DFT results

HSE06 run on CaBiO₂Cl (space group P2₁/m, #11), (010) surface plane, film 8.2 angstroms in thickness finished: computed smallest direct gap = 4.407 eV
HSE06 run on CoCl3 (space group R-3), sheet, 1 layer finished: computed smallest direct gap = 3.519 eV, hole mass (harmonic mean over directions) = 1.274 m_e